Computed values

Calculations on D022 HfGa3 in I4/mmm with r2SCAN meta-GGA yield a resistivity at 300 K of a square wire 8 nm wide in r2SCAN of 29.4 μΩ cm.
Calculations on a ZnCr2Te4(111) slab in #227 with r2SCAN meta-GGA yield a work function of 4.70 eV.
Calculations on Mg2CdTe3 in #9 with HSE06 hybrid DFT yield a lattice thermal conductivity in its best direction at 300 K by the Boltzmann equation in HSE06 of 5.79 W/(m K).
Calculations on scandium dioxide (ScO2) in #12 with r2SCAN meta-GGA yield a lattice thermal conductivity in its best direction at 300 K by the Boltzmann equation in r2SCAN of 26.30 W/(m K).
Calculations on Y4CdS2 in #63 with r2SCAN meta-GGA yield a net magnetic moment of 0.00 μB per atom.
Calculations on a V3Zn(100) slab in #223 with DFT (PBEsol) yield a work function of 4.22 eV.
Calculations on cesium hydrosulfide (CsSH) in #87 with DD-r2SCANH with spin-orbit coupling yield a calculated band gap of 5.86 eV.
Calculations on ZnBeTe2 in #122 with r2SCAN meta-GGA yield a volume of 25.5 Å³ per atom.
Calculations on strontium azide (Sr(N3)2) in #70 with r2SCANh yield a calculated band gap of 4.88 eV.
With r2SCAN meta-GGA, we obtain for the (010) surface of Sc5GeSe5 in C2/m a surface energy of 0.54 J/m².
Calculations on a Cu2Ga2Te3S(11-1) slab in #5 with r2SCAN meta-GGA yield a surface energy of 0.37 J/m².
Calculations on Ti2Ta3Mo4 in #139 (spin-orbit: if heavy) with the Boltzmann equation for a metal (r2SCAN, scaled by Ziman's formula, with PBEsol's spin-orbit correction) yield a phonon-limited resistivity at 77 K by Ziman's formula in r2SCAN, with any correction for spin-orbit coupling of 4.89 μΩ cm.
With r2SCAN+U with independent particles and r2SCAN+U's gap, where absorption reaches 1 per μm, we obtain for cobalt ludwigite (Co3O2(BO3)) (gap: own, wavelength: 432, thickness: 500) (remark: 0.34 eV above the gap) a photon energy at which absorption reaches 1 per μm of 2.07 eV.
With HSE06 hybrid DFT, we obtain for Ba3In2N4 in #52 a volume of 20.4 Å³ per atom.
Calculations on Ag2ZnMnO4 in P2/c with r2SCAN+U yield a shear modulus of 40 GPa and a Young's modulus of 109 GPa.
With r2SCAN with the coupling to phonons, we obtain for rock-salt lanthanum monoxide a Sommerfeld coefficient γ in r2SCAN of 5.11 mJ/(mol K²).
With r2SCAN meta-GGA, we obtain for a Rb2KAlF6(210) slab in #225 a surface energy of 0.48 J/m².
Calculations on Ba3In2O6 in #139 with r2SCAN meta-GGA yield an electronic permittivity by r2SCAN of 4.24.
Calculations on a Ba6PtCu(100) slab in #38 with r2SCAN meta-GGA yield a surface energy of 0.31 J/m².
With r2SCAN with the gap of HSE06, with independent particles, we obtain for PbIn2O5 in #62 a highest principal long-wave refractive index of 2.26 and an energy of the single oscillator that stands for its dispersion of 5.5 eV.
With r2SCAN, for the best-conducting or the mean polarisation, we obtain for LaFeSi in P4/nmm (remark: above a zero of ε1 at 1.63 eV that is too damped to count) an energy of the lowest plasmon for the best-conducting or the mean polarisation of 14.19 eV.
Calculations on Hf2ZnAl3 in #166 with the Boltzmann equation for a metal (on r2SCAN's electron-phonon coupling, with PBEsol's spin-orbit correction) yield a mean free path of electrons at 300 K in r2SCAN, with any correction for spin-orbit coupling of 14.1 nm, a phonon-limited resistivity at 300 K of 15.72 μΩ cm, a resistivity at 300 K of a square wire 8 nm wide in r2SCAN, with any correction for spin-orbit coupling of 37.1 μΩ cm, a Drude lifetime of the electrons at 300 K in r2SCAN, with any correction for spin-orbit coupling of 29.0 fs, a ratio of the highest to the lowest resistivity by direction in r2SCAN, with any correction for spin-orbit coupling of 1.10 and a phonon-limited resistivity at 300 K along the best direction in r2SCAN, with any correction for spin-orbit coupling of 15.23 μΩ cm.
With r2SCAN meta-GGA, we obtain for LaNi4Pt in #65 a shear modulus of 69 GPa and a Young's modulus of 180 GPa.
With phonons alone in r2SCAN, at 300 K, we obtain for Ca2Al3Ge in R-3m a mean free path of electrons at 300 K of 8.6 nm and a phonon-limited resistivity at 300 K of 19.18 μΩ cm.
Calculations on CuV5O12 in #12 with r2SCAN+U with independent particles and r2SCAN+U's gap, at long wavelengths yield a long-wave birefringence by independent particles of 0.446 and a long-wave refractive index by independent particles of 2.87.
With r2SCAN+U, we obtain for manganese aluminum oxide spinel a volume of 9.9 Å³ per atom.
With r2SCAN+U, we obtain for KNiGaF6 in #149 a shear modulus of 19 GPa and a Young's modulus of 50 GPa.
Calculations on ordered chalcopyrite zinc tin phosphide with r2SCAN meta-GGA yield a lattice thermal conductivity in its best direction at 300 K by the Boltzmann equation in r2SCAN of 38.68 W/(m K) and a rise in the lattice thermal conductivity in r2SCAN at 300 K with one isotope of each element of 14.1 %.
With HSE06 hybrid DFT, we obtain for PbTi2O6 in Pbcn (temperature: 300, grain: 20) a lattice thermal conductivity in its best direction at 300 K by the Boltzmann equation in HSE06 of 4.56 W/(m K), a mean lattice thermal conductivity with one isotope of each element at 300 K by the Boltzmann equation in HSE06 of 3.96 W/(m K), a share of the heat-carrying phonons' scattering that is by four-phonon collisions at 300 K by the Boltzmann equation in HSE06 of 5.5 %, a free path beyond which half of the heat is carried at 300 K by the Boltzmann equation in HSE06 of 35.9 nm, a lattice thermal conductivity along a at 300 K by the Boltzmann equation in HSE06 of 4.14 W/(m K) and a lattice thermal conductivity along b at 300 K by the Boltzmann equation in HSE06 of 3.07 W/(m K).
Calculations on beta-gallium(II) sulfide with a model fitted to full electron-phonon transport (PBEsol, on bands fitted to HSE06's) yield a best power factor with holes, as a mean over directions, by a model fitted to full matrix elements of 7.2 μW/(cm K²).
With HSE06 hybrid DFT, we obtain for Ca3Sn2N2 in #139 a density of 4.57 g/cm³ and an energy above competing phases of 14 meV/atom.
Calculations on Bi2NiO6 in #136 with r2SCANh yield a calculated least direct gap of 0.47 eV, a density of 8.53 g/cm³ and an energy above competing phases of 42 meV/atom.